Formula	Symmetry	Method	Remark	Onset of direct absorption at 1 per μm [eV]	Computed onset above band gap [eV]	Onset of direct absorption at 10 per μm [eV]	Direct absorption at 589 nm [per μm]	Efficiency of an ideal solar cell 0.5 μm thick by direct absorption [%]
LiFeGe2O6	C2/c	r2SCAN+U shifted to the HSE06 gap	-	4.15	0.15	4.63	0.00	0.0
Cs3Pu(PO4)2	C2/m	r2SCAN shifted to the HSE06 gap	-	4.15	0.36	6.45	0.00	0.0
calcium gallogermanate (Ca3Ga2Ge4O14)	C2	r2SCAN shifted to the HSE06 gap	-	5.34	0.26	6.08	0.00	0.0
iridium(III) bromide (IrBr3)	C2/m	r2SCAN+rVV10 shifted to the HSE06 gap	-	2.95	0.20	3.12	0.00	4.9
SrReO4Cl	C2/m	r2SCAN shifted to the HSE06 gap	-	3.94	0.45	4.49	0.00	0.1
thallium tetrafluoroaluminate (TlAlF4)	P4/mmm	r2SCAN shifted to the HSE06 gap	-	5.53	0.06	5.58	0.00	0.0
Sr6N3ClF2	P-3m1	r2SCAN shifted to the HSE06 gap	-	2.80	0.15	3.21	0.00	6.7
Rb3H2I3	P-1	r2SCAN+rVV10 shifted to the HSE06 gap	-	5.00	0.17	5.46	0.00	0.0
TlAg2GaF6	R-3	r2SCAN shifted to the HSE06 gap	-	4.49	0.03	4.87	0.00	0.0
calcium hydride iodide (CaHI)	P4/nmm	r2SCAN+rVV10 shifted to the HSE06 gap	-	4.98	0.85	5.13	0.00	0.0
PbZnCo2F8	P2/m	r2SCAN+U shifted to the HSE06 gap	-	5.69	0.71	6.20	0.00	0.0
SrTmNpO6	P-31c	r2SCAN shifted to the HSE06 gap	4f levels left out	3.30	0.09	4.22	0.00	2.0
54R-ZnS	R3m	r2SCAN shifted to the HSE06 gap	-	3.42	0.03	4.60	0.00	1.6
Rb4Pr3BiS8	R-3m	r2SCAN+rVV10 shifted to the HSE06 gap	4f levels left out	3.47	0.37	3.86	0.00	1.3
SrYF5	C2/c	r2SCAN shifted to the HSE06 gap	-	9.61	0.12	10.34	0.00	0.0
TmInSnBr6	P312	r2SCAN+rVV10 shifted to the HSE06 gap	4f levels left out	3.58	0.10	3.98	0.00	0.9
TlBa2(OH)7	C2/c	r2SCAN shifted to the HSE06 gap	-	4.57	0.46	5.19	0.00	0.0
tin(IV) fluoride (SnF4)	P21/c	r2SCAN+rVV10 shifted to the HSE06 gap	-	6.10	0.20	7.39	0.00	0.0
C14H17NO2	P21	r2SCAN+rVV10 shifted to the HSE06 gap	-	5.59	0.05	5.66	0.00	0.0
Ca2AlNbO6	I4/m	r2SCAN shifted to the HSE06 gap	-	5.01	0.13	5.45	0.00	0.0
RbK3Mn2F12	P-4m2	r2SCAN+U shifted to the HSE06 gap	-	6.04	0.26	6.63	0.00	0.0
SrPbHgO2Cl2	Cm	r2SCAN shifted to the HSE06 gap	-	4.11	0.12	4.69	0.00	0.0
calcium peroxide (CaO2)	Cmcm	r2SCAN shifted to the HSE06 gap	-	5.18	0.75	7.47	0.00	0.0
P4N3Cl11	R3	r2SCAN+rVV10 shifted to the HSE06 gap	-	4.29	0.01	4.37	0.00	0.0